Computed values

HISS predicts that the (11-20) surface of CdHg2Zn2Se5 in R3m (6.3 Å film) (remark: doubtful: it includes the strain energy of another functional's geometry) has a surface energy σ of 0.3 J/m^2.

HSE06 predicts that a neutral vacant Te site (VTe) (site 3 of 5) in La4AsTe7 in P-4m2, #115 (24 atoms per supercell, pure elements as reference) (remark: doubtful: it includes the strain energy of another functional's geometry) has a formation enthalpy of 0.1 eV.

LDA predicts that a substitutional Cd impurity at the Sn site (CdSn) in Ti6PtSn2 in P-62m, #189 (1 out of 6) has a DOS near EF (about ±0.4 eV) of 1.165 states/eV per atom.

r2SCAN predicts that a neutral vacant O site (VO) (site 2 of 7) in LiInP2O7 (lithium indium pyrophosphate) in P2_1, #4 (44 atoms per supercell, pure elements as reference) has a formation enthalpy of 4.6 eV.

BLYP gives CaPdRuGe2 in I-4m2, #119 a DOS near EF (about ±0.4 eV) of 0.424 states/eV per atom.

r2SCAN+D3(BJ)-ATM predicts that a 2D slab of InGeS3 in C2/m, #12 (1-layer slab) has an electron affinity χ of 4.7 eV.

PBEsol predicts that a (101) slab of Zr4GaSi in P4/mcc, #124 (4.1 Å thin film) has a surface energy σ of 2.0 J/m^2.

PBEsol predicts that a (10-10) slab of Nb2ZnAl3 in P6_3/mmc, #194 (13.3 Å thin film) has a DOS near EF (about ±0.2 eV) of 0.531 states/eV per atom.

r2SCAN gives Rh8In in I4/mmm a mean atomic volume of 14 Å³ per atom.

r2SCAN predicts that MgZn3Se3Te in P3m1 has a calculated band gap of 1.1 eV.

r2SCAN+D3(BJ) gives a sheet of TiSe2 in P-3c1 (1 layer) an electron affinity χ of 5.4 eV.

PBEsol gives Cu2ZnSiS3Se in Cm, #8 a bulk modulus of 87 GPa.

PBEsol+SOC gives a (100) slab of SrPt2CuGa in I-4m2, #119 (4.2 Å thin film) a DOS near EF (about ±0.2 eV) of 0.450 states/eV per atom.

r2SCAN gives In3N2As in P3m1, #156 an a of 3.756 Å and a c-axis length of 18.92 Å.

HSE06 predicts that a (110) slab of Pb3SnS2Se2 in P4/mmm, #123 (6.0 Å thin film) has an ionization potential (IP) of 4.7 eV.

LDA gives AlGaS3 in Cc, #9 (remark: doubtful) a conduction-band effective mass of 0.49 m0.

r2SCAN gives a (010) slab of Cu2GeO3 in Cc, #9 (5.3 Å thin film) an electron affinity χ of 4.8 eV.

BEEF-vdW gives Mg2Ir5ZnB2 in P4/mbm, #127 (remark: doubtful) a DOS near EF (about ±0.4 eV) of 0.367 states/eV per atom.

PBEsol gives Ag2CdSiSSe3 in Cm, #8 a calculated largest energy gap near the Fermi level of 0.418 eV and a calculated gap between the highest occupied and lowest unoccupied levels of 0.418 eV.

r2SCAN+rVV10 gives a (10-10) slab of BaMnP2S8 in P-3, #147 (10.0 Å thin film) a surface energy σ of 0.6 J/m^2.

r2SCAN gives Hf substituting for Zr in ZrHg in P4/mmm (1 in 16) a DOS near EF (about ±0.4 eV) of 0.900 states/eV per atom.

B1WC predicts that a substitutional Sn impurity at the In site (SnIn) (next to 2 As and 2 Te) in AgIn3As2Te2 in P-4m2, #115 (1 out of 12) (remark: doubtful) has a total spin magnetic moment of the cell of 0.999 μB.

MS-B86bl predicts that a neutral vacant Cu site (VCu) in Cu6SnO8 in Fm-3m, #225 (cell size N_atoms = 30) has a DOS near EF (about ±0.4 eV) of 0.417 states/eV per atom.

MACE-MPA-0 (machine-learned potential) gives Co6BSn2 in Fm-3m, #225 a longitudinal sound speed in the polycrystalline material of 5.350 km/s, a polycrystalline shear wave velocity of 2.690 km/s and a θD^el of 391.7 K.